Compound	Symmetry	Case	Method	Result
Zr2MoO7	P21/c	-	r2SCAN+rVV10	net magnetic moment 0.00 μB per atom
Ca2SnI3	P3m1, trigonal	gap: HSE06, wavelength: 589, thickness: 500	r2SCAN+rVV10	theoretical Kane energy of the transition across the least direct gap 0.01 eV